Calculations on BaSrZr2O6 [Pmm2] (-3% uniaxial strain along [100], other dimensions held) with GGA-PBEsol (remark: doubtful) yield a harmonic average of the effective mass of holes over crystal directions of 1.592 m_0.
Calculations on Sn$_{2}$S$_{3}$Se [Pm] ((100) biaxial strain, ε = +2%) with PBE+D3 yield a harmonic average of the effective mass of holes over crystal directions of 0.535 m_0.
With DFT-LDA, we obtain for KSbS2 [R-3m] (remark: doubtful) a harmonic average of the effective mass of holes over crystal directions of 1.206 m_0.
Calculations on the manganese zirconium oxide MnZrO$_{3}$ [R$\bar{3}$] (+0.8% strain applied along the [1$\bar{1}$00] axis) with GGA-PBEsol (remark: doubtful) yield a harmonic average of the effective mass of holes over crystal directions of 4.677 m_0.
With GGA-PBE, we obtain for the magnesium cadmium zinc oxide Mg$_{2}$CdZn$_{2}$O$_{5}$ [R3m] ((10$\bar{1}$0) biaxial strain, ε = +2.25%) a harmonic average of the effective mass of holes over crystal directions of 0.568 m_0, a strain energy of 6.835 meV atom⁻¹ and an average in-plane stress (σ$_{xx}$ + σ$_{yy}$)/2 (tensile > 0) of 3.825 GPa.
With GGA-PBE, we obtain for CdY$_{4}$As$_{4}$S [R3m] (+2% strain applied along the [0001] axis) a harmonic average of the effective mass of holes over crystal directions of 1.762 m_0, a strain energy of 1.535 meV atom⁻¹ and a longitudinal stress in uniaxial tension (+) or compression (−) of 0.809 GPa.
With GGA-PBE, we obtain for Cd$_{4}$S$_{3}$Se [P$\bar{4}$3m] (+1% strain applied along the [110] axis) a harmonic average of the effective mass of holes over crystal directions of 0.246 m_0, a strain energy of 0.345 meV atom⁻¹ and a longitudinal stress in uniaxial tension (+) or compression (−) of 0.465 GPa.
Calculations on the aluminum indium phosphide Al$_{3}$InP$_{4}$ [P$\bar{4}$3m] ((001) biaxial strain, ε = +1%) with GLLB-SC yield a harmonic average of the effective mass of holes over crystal directions of 0.386 m_0.
With GGA-PBE, we obtain for Zn6SeS2Te3 [P31m] a harmonic average of the effective mass of holes over crystal directions of 0.220 m_0.
With GGA-PBE, we obtain for MgCd2PbO4 [Amm2] (remark: doubtful) a harmonic average of the effective mass of holes over crystal directions of 3.820 m_0.
With DFT-LDA, we obtain for ScB$_{5}$N$_{6}$ [P$\bar{6}$2m] (keeping the AlB$_{5}$N$_{6}$ lattice) (remark: doubtful) a harmonic average of the effective mass of holes over crystal directions of 1.683 m_0.
With WC, we obtain for gallium monophosphide [R$\bar{3}$m] a harmonic average of the effective mass of holes over crystal directions of 0.215 m_0. Experiment gives GaP (F-43m) a hole mass of 0.67 m_e (300 K).
With GGA-PBE, we obtain for Hf2SiN4 [I-42d] a harmonic average of the effective mass of holes over crystal directions of 0.965 m_0.
With rSCAN, we obtain for B2 potassium iodide a harmonic average of the effective mass of holes over crystal directions of 0.836 m_0.
With r²SCAN, we obtain for SrCaAsCl [Pmmm] a harmonic average of the effective mass of holes over crystal directions of 0.203 m_0.
With GGA-PBEsol, we obtain for the cadmium zinc hafnium oxide CdZnHf$_{2}$O$_{6}$ [R3] (remark: doubtful) a harmonic average of the effective mass of holes over crystal directions of 1.429 m_0.
With GGA-PBE, we obtain for the hafnium zirconium titanium oxide Hf$_{2}$ZrTiO$_{8}$ [P2] (remark: doubtful) a harmonic average of the effective mass of holes over crystal directions of 2.987 m_0.
Calculations on yttrium orthotantalate [P$\bar{4}$m2] with GGA-PBEsol yield a harmonic average of the effective mass of holes over crystal directions of 1.340 m_0.
With r²SCAN, we obtain for Mg$_{5}$PbS$_{3}$Se$_{3}$ [Cm] (under 4 GPa) (remark: doubtful) a harmonic average of the effective mass of holes over crystal directions of 1.061 m_0.
With DFT-LDA, we obtain for the cesium rubidium scandium selenide CsRbSc$_{2}$Se$_{4}$ [C2/m] (-0.5% strain applied along the [001] axis) a harmonic average of the effective mass of holes over crystal directions of 0.375 m_0.
Calculations on the lanthanum bismuth sulfide LaBiS$_{3}$ [P3m1] with GGA-PBE (remark: doubtful) yield a harmonic average of the effective mass of holes over crystal directions of 0.402 m_0.
Calculations on Sc5AlN6 [P31m] with GGA-PBE yield a harmonic average of the effective mass of holes over crystal directions of 0.381 m_0, a Voigt–Reuss–Hill shear modulus of 68.76 GPa, an E$_{Hill}$ of 180.4 GPa, a c$_{11}$ of 229.8 GPa and a c$_{12}$ of 162.9 GPa.
With r²SCAN, we obtain for the magnesium zinc oxide Mg$_{5}$ZnO$_{6}$ [Cmmm] a harmonic average of the effective mass of holes over crystal directions of 0.837 m_0.
Calculations on Al$_{8}$Se$_{5}$S$_{3}$ [Pm] with PBE+D3 yield a harmonic average of the effective mass of holes over crystal directions of 0.478 m_0.